crystal	case	method	remark	electron energy at the peak of the ionisation cross section [eV]
gaseous BMeF	name: fluoro(methyl)boron	binary-encounter-Bethe (BEB) theory on G0W0 levels//ωB97X-D3(BJ)	not checked against measurements	82
gaseous GaH(OH2)	name: aquahydridogallium	binary-encounter-Bethe (BEB) theory on G0W0 levels//ωB97X-D3(BJ)	not checked against measurements	68
gaseous SiCl2(C2H4)	name: dichloro(ethylene)silicon	binary-encounter-Bethe (BEB) theory on G0W0 levels//ωB97X-D3(BJ)	not checked against measurements	68
gaseous Al(NEt2)2	name: bis(diethylamido)aluminium	binary-encounter-Bethe (BEB) theory on G0W0 levels//ωB97X-D3(BJ)	not checked against measurements	70
gaseous BH2(OH2)	name: aquadihydridoboron	binary-encounter-Bethe (BEB) theory on G0W0 levels//ωB97X-D3(BJ)	not checked against measurements	67
gaseous InMe2(CH2Ph)	name: (benzyl)dimethylindium	binary-encounter-Bethe (BEB) theory on G0W0 levels//ωB97X-D3(BJ)	not checked against measurements	71
gaseous Si(OH)2	name: dihydroxosilicon	binary-encounter-Bethe (BEB) theory on G0W0 levels//ωB97X-D3(BJ)	not checked against measurements	80
gaseous GaCpMe2	name: (cyclopentadienyl)dimethylgallium	binary-encounter-Bethe (BEB) theory on G0W0 levels//ωB97X-D3(BJ)	not checked against measurements	71
gaseous MgI(NH2)	name: amidoiodomagnesium	binary-encounter-Bethe (BEB) theory on G0W0 levels//ωB97X-D3(BJ)	not checked against measurements	56
gaseous InMe2(AsH3)	name: (arsine)dimethylindium	binary-encounter-Bethe (BEB) theory on G0W0 levels//ωB97X-D3(BJ)	not checked against measurements	64
gaseous GaH	name: gallium monohydride	binary-encounter-Bethe (BEB) theory on G0W0 levels//ωB97X-D3(BJ)	not checked against measurements	58
gaseous ZnH(iPr)	name: hydrido(isopropyl)zinc	binary-encounter-Bethe (BEB) theory on G0W0 levels//ωB97X-D3(BJ)	not checked against measurements	76